First-principles data

According to r2SCAN ΔSCF on r2SCAN+rVV10 geometries, an N atom (in C8H19N2OW; bonded to C and W) of the adsorbed product of the step O-W(NtBu)2(NMe2)* + H2O → O-W(NtBu)2(OH)* + HNMe2 (earlier: W(NtBu)2(NMe2)2 binds at O-H and loses NMe2 as HNMe2) on hydroxylated m-HfO2(-111) with terminal and bridging OH coverages of 2.3 and 2.3 nm⁻² (adsorption density 0.76 nm⁻²) (remark: its lab check passed, but had no case like this; the product may have lower forms) has a BE(N 1s) relative to E_vac of the surface prior to adsorption (single-line experimental calibration) of 402.59 eV.